Simulation summary

crystal & space group & system & theory & total spin-up minus spin-down population of the C atoms [electrons] & total spin-up minus spin-down population of the Ga atoms [electrons] & total spin-up minus spin-down population of the Si atoms [electrons] \\
\hline
4H-SiC & No. 186 & pair made of a Ga-on-Si substitution and antisite C on the Si sublattice, polytype: 4H, defect charge: 0, total spin: 1/2, sites: hexagonal Si and quasi-cubic Si, approx. defect point group: Cs & r²SCAN on HSE06 geometries & 0.92 & 0.04 & 0.03 \\